Simulation summary

| Formula | Space group | Case | Functional | Result |
|---|---|---|---|---|
| TiN | Fm-3m | iodine hopping between interstitial positions, at rest I takes a site of N and pushes that atom out, at the highest saddle for diffusion in three dimensions, I next to 3 N and 3 Ti, host N/Ti displaced off the lattice sites | r2SCAN | vibrational energy ħω of I in the fixed host (lower of two modes across the path) 25 meV; vibrational energy ħω of I in the fixed host (higher of two modes across the path) 32 meV |
| CuAl2 | I4/mcm | I migration by the interstitial mechanism, on the way I takes a site of Al and pushes that atom out, at the highest saddle for diffusion along [001], I next to 7 Al and 4 Cu, host Al displaced off the lattice sites | r2SCAN | vibrational energy ħω of I in the fixed host (lowest of three modes) 13 meV; vibrational energy ħω of I in the fixed host (middle of three modes) 16 meV; vibrational energy ħω of I in the fixed host (highest of three modes) 16 meV |